Computed values

With DFT (LDA), we obtain for NbS2H (space group R3m) (remark: doubtful: it includes the strain energy of another functional's geometry) a heat of formation of -1.08 eV per atom.
With DFT (PBEsol), we obtain for the AgIrSc2(110) surface (space group #225) (6.9 Å thick) a DOS within ~0.2 eV of EF of 0.817 states/eV per atom.
Calculations on the AgAuCaPd(100) surface (space group #119) (6.3 Å thick) with optB88-vdW (remark: doubtful: it includes the strain energy of another functional's geometry) yield a surface energy per unit area of 1.09 J/m^2.
Calculations on the GaY3Zn2(110) surface (space group #123) (5.0 Å thick) with DFT (r2SCAN) yield a mean distance to the closest neighbouring atom of 2.959 angstrom, a film thickness measured between the outermost atomic centers of 2.766 angstrom and a min. internuclear distance of 2.920 angstrom.
Calculations on BaGa4Pd2Rh (space group #166) with MACE-MPA-0 (machine-learned potential) yield a heat of formation of -0.62 eV per atom.
Calculations on In3Ga2AlN6 (space group R3) with AM05 (remark: doubtful: it includes the strain energy of another functional's geometry) yield a heat of formation of -0.43 eV per atom.
Experimentally, undoped SrTiO3 (cubic perovskite, Pm-3m) has a band gap of 3.2 eV. With DFT (PBEsol), we obtain for Y_Ti in cubic strontium titanate (space group #221) (on 1 of 8 sublattice sites) a theoretical max. energy gap near EF of 1.875 eV and a theoretical energy gap between occupied and unoccupied states of 0.000 eV.
With hybrid DFT (HSE06), we obtain for Ga substituting for B (site 1 of 3) in Nb2B3 (space group C2/c) (1 in 30) a substitution energy E_sub of 3.60 eV.
Calculations on Tl2Cu2SnSe4 (space group Fmm2) with SevenNet-0 (machine-learned potential) (remark: without LO-TO splitting) yield a top zone-centre optical mode of 203 cm-1.
With DFT (PBEsol), we obtain for CoPt14V (space group #123) a DOS within ~0.4 eV of EF of 1.234 states/eV per atom, a spin polarization ratio near the Fermi energy of -8.95 % and a maximum spin magnetic moment on a single atom of 2.046 μB.
Calculations on the Ag2Ba2CaS4(010) surface (space group #12) (8.1 Å thick) with hybrid DFT (HSE06) yield a surface energy per unit area of 0.77 J/m^2.
Calculations on S_As (next to 2 B) in As4BGaIn2 (space group #25) (on 1 of 16 sublattice sites) with vdW-DF2 (remark: doubtful: it includes the strain energy of another functional's geometry) yield a substitution energy E_sub of -1.18 eV.
Calculations on V_Sb^× in AsIn4N2Sb (space group #25) (32-atom supercell) with DFT (r2SCAN) yield a DOS within ~0.4 eV of EF of 0.211 states/eV per atom.
Calculations on P2RbS7V (space group #5) with r²SCAN+D3(BJ)-ATM yield a theoretical max. energy gap near EF of 0.704 eV and a theoretical energy gap between occupied and unoccupied states of 0.704 eV.
With hybrid DFT (HSE06), we obtain for the Cd4MgSe2Te3(11-20) surface (space group #160) (8.9 Å thick) a theoretical direct band gap of 2.280 eV.
Calculations on the (110) surface of BaCaZn (space group P4/nmm) (10.9 Å film) with hybrid DFT (HSE06) yield a theoretical electronic band gap of 0.00 eV.